DFT results

- CaLaZn (I4mm), neutral Ca antisite on the Zn site, calculated in a cell of 27 atoms: r²SCAN mean outward shift of the defect site's first shell of neighbours 0.218 Å, largest shift of a host atom 0.272 Å
- KLiHgF6(11-20) slab (P312), 5.4 Å slab: PBEsol electron affinity 7.2 eV
- Ti3TaAl2N2 (P3m1), O on the N site (next to 3 Ta and 3 Ti), site fraction 1/8: HSE06 substitution energy -0.4 eV
- FrK2As (Fm-3m), (110) surface, 8.8 Å film: PET-MAD-S 1.6 (machine-learned potential) surface energy 0.2 J/m2
- InGa3P3As (Cm): r²SCAN theoretical widest gap near the Fermi level 1.469 eV, theoretical gap between filled and empty levels 1.469 eV
- Mg6In2N (P4/mmm), Sn on the In site, site fraction 1/8: r²SCAN substitution energy -0.2 eV
- YZn2Ga2 (Fmmm): r²SCAN lattice constant a 5.761 Å, lattice constant b 5.764 Å, lattice constant c 10.78 Å, density 6.665 g/cm³, mean distance to the nearest neighbour 2.583 Å, mean distance from Y to its 16 nearest neighbours 3.246 Å
- TiNbWAl9 (Cm), Ta on the Nb site, site fraction 1/5: HSE06 density of states within about 0.4 eV of the Fermi level 0.141 states/eV per atom
- K2TlVSe4 (I-42m), (001) surface, 7.6 Å film: PET-MAD-S 1.6 (machine-learned potential) surface energy 0.2 J/m2
- SrVCoP2 (I-4m2), (100) surface, 5.7 Å film: WC (remark: doubtful: it includes the strain energy of another functional's geometry) surface energy 1.7 J/m2
- Ti2TaBi (P4/mmm), (110) surface, 4.9 Å film: r²SCAN mean distance to the nearest neighbour 2.704 Å, distance between the film's outermost nuclei 3.469 Å, shortest distance between two atoms 2.592 Å
- Ti3Ta4SiC4 (P3m1), neutral Si antisite on the C site (site 2 of 4), 48-atom cell, μi = μi(pure element): PET-MAD-S 1.6 (machine-learned potential) formation energy 3.6 eV
- NpNi2Si2 (I4/mmm), neutral C interstitial, 40-atom cell, from the pure elements: PBEsol formation energy 1.2 eV
- Rb2NaTlF6 (Fm-3m), neutral Tl-on-Rb antisite, 40-atom cell: PBEsol theoretical widest gap near the Fermi level 3.578 eV, theoretical gap between filled and empty levels 3.578 eV
- TiIr3(10-10) slab (P6_3/mmc), 9.5 Å slab: SG4 (remark: doubtful: it includes the strain energy of another functional's geometry) surface energy 3.0 J/m2
- GaAl4P4As(010) slab (Cm), 5.8 Å slab: TASK electron affinity 4.7 eV